Computed values

## Zr3Ta4C7 in Cm, monoclinic, Hf substituting for Zr (site 2 of 3), 1 in 9
r²SCAN+SOC results
density of states within about 0.4 eV of the Fermi level: 0.258 states/eV per atom